Computed values

CdHgZnTe3 in Cm by PET-OMAD-S (machine-learned potential) => VRH shear modulus G 15.46 GPa, E_Hill 41.41 GPa, isotropic Poisson ratio (VRH) 0.339, longitudinal acoustic velocity (polycrystalline average) 3.112 km/s, vt (polycrystal) 1.536 km/s, elastic Debye temperature θD 161.4 K
Tl4GeSnF12 in P-3m1 by MACE-MPA-0 (machine-learned potential) => VRH shear modulus G 7.56 GPa, E_Hill 20.62 GPa, C11 40.61 GPa, C12 25.14 GPa, C13 15.83 GPa, C33 34.50 GPa